Crystal; Symmetry; Method; Remark; Result
ordered PbGe0.5Si4.5C6; P3m1; PW91; -; calculated VBM–CBM gap 1.85 eV
Li2Nb2N3F3; C2; r²SCAN; doubtful; hole eff. mass (directional harmonic avg.) 1.136 mₑ
SnZrNa4Se6; P1; r²SCAN; doubtful: it includes the strain energy of another functional's geometry; Na2SnSe3–Na2ZrSe3 mixing energy (P-1 endmembers as reference) 9.743 meV/atom
ordered Ba0.75Sr0.25S; Pm-3m; PBE; -; "volumetric mass density 4.029 g/cm^3; average nearest-neighbour interatomic distance 3.186 Å; unit-cell edge length a 6.372 Å; average bond length from Sr to its 6 closest atoms 3.186 Å; average bond length from Ba to its 6 closest atoms 3.186 Å"